Computed values

## RuSi in Pm-3m, freestanding (111) thin film (t = 0.42 nm), 5-layer slab, Si-terminated on both sides
r2SCAN results
remark: this method missed its lab check on elements' work functions
work function: 5.23 eV

## cod adlayer on Ru(0001), 1.02 nm² cell, cod: 1,5-cyclooctadiene
rev-vdW-DF2 results
surface work function at 3.9 adsorbates/nm²: 3.58 eV
mean Bader partial charge summed over each adsorbate, at 3.9 adsorbates per square nanometer: -0.31 e

## Cu in Fm-3m, freestanding (111) thin film (t = 4.95 nm), 24 ML thick
PBEsol on rescaled r2SCAN geometries results
remark: this method missed its lab check on elements' work functions
work function: 4.92 eV

## Al(111) surface carrying 14.5 adsorbed oxygen atoms per nm², with no termination before adsorption, A = 0.83 nm² per surface cell
RPBE//r2SCAN+rVV10 results
remark: r2SCAN+rVV10 missed its lab check on level shifts
work function: 4.72 eV
work function shift with respect to the unmodified surface: 0.70 eV

## ZrN in Fm-3m, freestanding (111) thin film (t = 1.72 nm), 13-layer slab, Zr-terminated on both sides
r2SCAN results
remark: this method missed its lab check on elements' work functions; magnetic here, unlike the bulk, perhaps spuriously
work function: 4.25 eV

## NiSi in Pnma, freestanding (001) thin film (t = 1.11 nm), 16-atomic-layer slab, Si-terminated on both sides, unrelaxed spacing of 0.59 Å to the subsurface Ni layer
r2SCAN results
remark: this method missed its lab check on elements' work functions
work function: 4.51 eV

## CHC on Mo(110), lateral cell area: 1.12 nm²
rev-vdW-DF2 results
surface work function at 0.9 adsorbates/nm²: 4.76 eV
mean Bader partial charge summed over each adsorbate, at 0.9 adsorbates per square nanometer: -1.32 e
surface work function at 1.8 adsorbates/nm²: 4.68 eV
mean Bader partial charge summed over each adsorbate, at 1.8 adsorbates per square nanometer: -1.33 e
surface work function at 2.7 adsorbates/nm²: 4.58 eV
mean Bader partial charge summed over each adsorbate, at 2.7 adsorbates per square nanometer: -1.32 e

## an adlayer of NO on Al/Ni-terminated NiAl(110), 0.94 nm² cell
rev-vdW-DF2 results
surface work function at 1.1 adsorbates/nm²: 5.00 eV
mean Bader partial charge summed over each adsorbate, at 1.1 adsorbates per square nanometer: -1.86 e
surface work function at 2.1 adsorbates/nm²: 5.22 eV
mean Bader partial charge summed over each adsorbate, at 2.1 adsorbates per square nanometer: -1.84 e
surface work function at 4.3 adsorbates/nm²: 5.82 eV
mean Bader partial charge summed over each adsorbate, at 4.3 adsorbates per square nanometer: -1.77 e

## PtSi in Pnma, unsupported Ø 0.57 nm nanowire with [010] axial orientation, made, 6-atom Pt3Si3 repeat unit
RPBE on rescaled r2SCAN geometries results
remark: this method missed its lab check on elements' work functions; run without spin, though it may be magnetic
work function: 4.53 eV

## fully strained (unrelaxed in-plane) epitaxial Cu layer on Re(0001), 2 ML film
r2SCAN+rVV10 results
work function: 4.26 eV
nearest-neighbor distance from the first layer to substrate Re: 2.66 Å
first-layer Bader charge per atom: 0.00 e
magnitude of the topmost atomic layer's Hirshfeld magnetic moment per atom (spin only): 0.00 μB
d-band center of the top layer relative to the Fermi level: -2.43 eV